{"formula": "BaSrAsI", "sg": "R3m", "case": "ε_biax = +1.6% in the (11-20) plane, all other strains zero", "xc": "vdW-DF2", "energy difference ΔE with respect to the unstrained lattice [meV atom⁻¹]": 3.538, "mean in-plane stress (negative in compression) [GPa]": 0.857}
{"formula": "orthorhombic Ag3Sn", "case": "+2% (001) biaxial strain", "xc": "LDA", "remark": "doubtful", "energy difference ΔE with respect to the unstrained lattice [meV atom⁻¹]": 5.573}